First-principles data

Within DFT-HSE06, stannite CuInS4Zn2 is found to have a volume of 20.7 Å³/atom.